Computed values

Within DFT-HSE06, ZrPd$_2$P$_2$ in P$\bar{3}$m1 is found to have an atomic volume of 16.3 Å3/atom. Co$_2$Zn$_2$Ge in P$\bar{3}$m1 was studied in PBEsol+DMFT, where its maximum long-time d-shell magnetic moment in the paramagnetic phase equals 0.162 Bohr magnetons, its max. instantaneous d moment equals 1.352 Bohr magnetons and its quasiparticle mass enhancement factor m*/m$_b$ equals 1.369. ZrSiC$_2$ in R3m was studied in DFT-r2SCAN, where its mass density equals 4.455 g/cc, its ⟨d$_{NN}$⟩ equals 1.974 angstrom, its unit-cell parameter a equals 3.309 angstrom and its avg. NN distance at the Zr site (4 neighbors) equals 2.153 angstrom. Within BEEF-vdW, rhombohedral graphite (carbon) in R$\bar{3}$m (shear strain of +1.12% between the [1$\bar{1}$00] and [11$\bar{2}$0] directions) is found to have an E$_{strained}$ − E$_{unstrained}$ of 1.516 meV/atom and a shear stress τ of 4.505 GPa. wurtzite indium antimonide was studied in DFT-HSE06, where its computed band-gap energy equals 0.34 eV. When InSb (zincblende, F-43m) is measured, the band gap is 0.18 eV (298 K). Al2HfO5 in Cmcm was studied in DFT-r2SCAN, where its mass density equals 5.874 g/cc, its ⟨d$_{NN}$⟩ equals 1.878 angstrom, its unit-cell parameter a equals 3.634 angstrom, its b equals 9.515 angstrom, its c equals 10.22 angstrom and its mean interatomic distance between hafnium and its 6 nearest neighbouring atoms equals 2.080 angstrom. Within optB86b-vdW+U, MoTlOCl4 in C2 (-0.75% biaxial strain in the (100) plane) is found to have a magnetic moment per atom of 0.14 μB/atom. Within DFT-r2SCAN, half-Heusler HfPtGe in F$\bar{4}$3m (ε$_{biax}$ = +0.8% in the (111) plane) is found to have an E$_{strained}$ − E$_{unstrained}$ of 2.226 meV/atom and an avg. in-plane stress (+ = tension) of 2.396 GPa. Within DFT-r2SCAN, Be$_3$Hg$_2$ZnS$_6$ in P3m1 (ε$_{biax}$ = -3.6% in the (0001) plane) (remark: doubtful: the gap is so narrow that the bands may be crossed or inverted) is found to have a computed minimum direct band gap of 0.111 eV. In$_2$Ga$_3$AsP$_4$ in R3m was studied in DFT-PBEsol, where its atomic volume equals 22.7 Å3/atom. Within DFT (LDA), TaTe$_4$ (tantalum tetratelluride) in P4/mcc (remark: without LO-TO splitting) is found to have a top zone-centre optical mode of 185 1/cm. Sc$_3$In$_3$AlGaN$_8$ in P2/m was studied in DFT-r2SCAN, where its formation enthalpy equals -0.90 eV atom⁻¹.